Computed values

Q: What does r²SCAN give for CuCo4InSe8 (space group F-43m, cubic)?
A: The elastic constant C11 is 138 GPa, the elastic constant C12 is 70.9 GPa and the elastic constant C44 is 52.4 GPa.

Task: estimate the r²SCAN result for Cd4BeS5 (space group I-4, tetragonal).
Answer: elastic constant C11 90.8 GPa, elastic constant C12 49.8 GPa, elastic constant C13 57.4 GPa, elastic constant C33 87.2 GPa, elastic constant C44 32.2 GPa and elastic constant C66 25.7 GPa

Q: What does r²SCAN give for CuPt-ordered GaAlAs2 (space group R3m, rhombohedral)?
A: The elastic constant C11 is 144 GPa, the elastic constant C12 is 43.8 GPa, the elastic constant C13 is 34.8 GPa, the elastic constant C33 is 153 GPa, the elastic constant C44 is 40.6 GPa and the elastic constant C14 is -12.6 GPa.

Task: estimate the r²SCAN result for half-Heusler TiRhSb (space group F-43m).
Answer: elastic constant C11 230 GPa, elastic constant C12 118 GPa and elastic constant C44 66.3 GPa

Task: estimate the r²SCAN result for Cu2InAlSe2S2 (space group C2, monoclinic).
Answer: elastic constant C46 -0.8 GPa

Q: What does r²SCAN give for Mg4P6N12S (space group I-43m, cubic)?
A: The elastic constant C11 is 232 GPa, the elastic constant C12 is 114 GPa and the elastic constant C44 is 94.8 GPa.

Task: estimate the r²SCAN result for half-Heusler ZrCoBi.
Answer: elastic constant C11 260 GPa, elastic constant C12 66.3 GPa and elastic constant C44 56.3 GPa

Q: What does r²SCAN give for octalithium silicate (space group P6_3cm, hexagonal)?
A: The elastic constant C11 is 162 GPa, the elastic constant C12 is 43.1 GPa, the elastic constant C13 is 48.9 GPa, the elastic constant C33 is 156 GPa and the elastic constant C44 is 68.9 GPa.

Task: estimate the r2SCAN and HSE06 result for Sm3MnGaS7 (space group P6_3, hexagonal).
Answer: elastic constant C11 113 GPa, elastic constant C12 35.5 GPa, elastic constant C13 47.4 GPa, elastic constant C33 84.5 GPa and elastic constant C44 41.1 GPa

Q: What does r2SCAN+U and HSE06 give for Ca2V3O8 (space group P6_3, hexagonal)?
A: The elastic constant C11 is 191 GPa, the elastic constant C12 is 119 GPa, the elastic constant C13 is 84.7 GPa, the elastic constant C33 is 175 GPa and the elastic constant C44 is 17.2 GPa.

Task: estimate the r²SCAN result for CuBe2GaS4 (space group I-42m).
Answer: elastic constant C11 138 GPa, elastic constant C12 66.9 GPa, elastic constant C13 70.4 GPa, elastic constant C33 143 GPa, elastic constant C44 68.5 GPa and elastic constant C66 66.0 GPa

Task: estimate the r2SCAN+rVV10 and r2SCAN result for LaAlTe2 (space group Pm).
Answer: elastic constant C46 1.5 GPa

Q: What does r²SCAN give for SrZn2Ti2O7 (space group Imm2, orthorhombic)?
A: The elastic constant C11 is 194 GPa, the elastic constant C12 is 140 GPa, the elastic constant C13 is 83.3 GPa, the elastic constant C22 is 174 GPa, the elastic constant C23 is 97.6 GPa and the elastic constant C33 is 116 GPa.

Task: estimate the r2SCAN+rVV10 and r2SCAN result for InAlSnF6 (space group Cm).
Answer: elastic constant C46 -1.7 GPa

Q: What does r²SCAN give for Ba3B6O11F2 (space group P2_1, monoclinic)?
A: The elastic constant C44 is 64.6 GPa, the elastic constant C55 is 56.1 GPa, the elastic constant C66 is 44.5 GPa, the elastic constant C15 is 22.5 GPa, the elastic constant C25 is 9.1 GPa and the elastic constant C35 is 5.7 GPa.

Task: estimate the r2SCAN+rVV10 and r2SCAN result for Ag2Ga2Te3S (space group C2, monoclinic).
Answer: elastic constant C11 76.6 GPa, elastic constant C12 45.1 GPa, elastic constant C13 32.6 GPa, elastic constant C22 72.3 GPa, elastic constant C23 43.1 GPa and elastic constant C33 60.4 GPa